{"formula": "Ti₆CSb₂(111) surface", "sg": "Fm-3m", "case": "19.1 Å slab", "xc": "HSE12s", "WF [eV]": 4.09}